DFT results

rhombohedral HgPbK₂Cl₆ (space group No. 146), rubidium replacing potassium (site 2 of 2), substituted fraction x = 1/6 by r2SCAN+rVV10 (remark: doubtful: it includes the strain energy of another functional's geometry) => substitution energy -0.09 eV
hexagonal Zr₃O (space group No. 182), molybdenum replacing zirconium, substituted fraction x = 1/18 by DFT (r2SCAN) => substitution energy 1.66 eV
monoclinic BaP₃ (space group No. 14), potassium replacing barium, substituted fraction x = 1/8 by optB88-vdW (remark: doubtful: it includes the strain energy of another functional's geometry) => substitution energy 2.13 eV
Sn3PtS4Se4 (space group Pm), Bi substituting for Sn (next to 3 S and 3 Se), 1 in 6 by PET-OMat-S+D3(BJ) (machine-learned potential) => substitution energy 1.28 eV